First-principles data

According to HSE06, Ca2Y2AgAuTe6 (space group Amm2) (remark: doubtful: it includes the strain energy of another functional's geometry) has an energy of mixing from CaYAgTe3 and CaYAuTe3 in the Cmcm structure of -0.440 meV/atom.